Simulation summary

crystal & case & theory & remark & result \\
\hline
amorphous SiO2 with 4.1 OH per nm² & reaction O-H* + WF6 → O-WF5* + HF at a full inhibitor layer of (dimethylamino)trimethylsilane (bound by SiMe3(NMe2) + H* → SiC3H9* + C2H7N; 2.8 per nm²), 1.45 nm² cell, gas at 10 Pa & transition-state theory on ωB97M-V//r2SCAN+rVV10 & not checked against measurements; one patch of a glass that a learned potential made; the slab has a lower form; with estimated vibrations & log10 of the net rate per site in s⁻¹ at 250 °C, for this reaction in the absence of competing ones -16.0; log10 of the net rate per site in s⁻¹ at 400 °C, for this reaction in the absence of competing ones -12.7; log10 of the net rate per site in s⁻¹ at 550 °C, for this reaction in the absence of competing ones -10.6 \\
a-HfO2 (6.7 OH/nm²) & reaction PCl3 → PCl2* + Cl*, 1.19 nm² periodic slab, gas held at 10 Pa & transition-state theory on ωB97M-V//r2SCAN+rVV10 & r2SCAN+rVV10 missed its lab check on sticking probabilities; an unconfirmed saddle; one patch of a glass that a learned potential made; other bonds change too; the product can fall back, so it assumes a further step that takes 1 s; with estimated vibrations & log10 of the net rate per site in s⁻¹ at 150 °C, for this reaction in the absence of competing ones 2.7; log10 of the net rate per site in s⁻¹ at 250 °C, for this reaction in the absence of competing ones 1.9; log10 of the net rate per site in s⁻¹ at 350 °C, for this reaction in the absence of competing ones 1.4; log10 of the net rate per site in s⁻¹ at 450 °C, for this reaction in the absence of competing ones 0.9 \\
a-Al2O3 (7.2 OH/nm²) & reaction Mo(C6H6)2 → Mo(C6H6)* + C6H6 at a full inhibitor layer of bis(dimethylamino)dimethylsilane (bound by SiMe2(NMe2)2 + H* → SiC4H12N* + C2H7N; 1.8 per nm²), 1.11 nm² periodic slab, gas held at 10 Pa & transition-state theory on rev-vdW-DF2//r2SCAN+rVV10 & not checked against measurements; a structure isn't fully relaxed; from a constrained structure, not a true saddle; one patch of a glass that a learned potential made; the slab has a lower form; with estimated vibrations & log10 of the net rate per site in s⁻¹ at 150 °C, for this reaction in the absence of competing ones -23.3; log10 of the net rate per site in s⁻¹ at 250 °C, for this reaction in the absence of competing ones -18.2; log10 of the net rate per site in s⁻¹ at 350 °C, for this reaction in the absence of competing ones -14.7 \\
pristine W(110) & reaction HfCl4 → HfCl3* + Cl* at a full inhibitor layer of pyridine (bound by pyridine → C5H4N* + ½ H2; 4.7 per nm²), less one molecule per cell,, 1.48 nm² periodic slab, gas held at 10 Pa & transition-state theory on r2SCAN+rVV10 & not checked against measurements; a higher saddle may lie on the way; the inhibitors move aside, over an unknown barrier; the product can fall back, so it assumes a further step that takes 1 s; with estimated vibrations & log10 of the net rate per site in s⁻¹ at 150 °C, for this reaction in the absence of competing ones -19.2; log10 of the net rate per site in s⁻¹ at 250 °C, for this reaction in the absence of competing ones -15.4; log10 of the net rate per site in s⁻¹ at 350 °C, for this reaction in the absence of competing ones -12.8 \\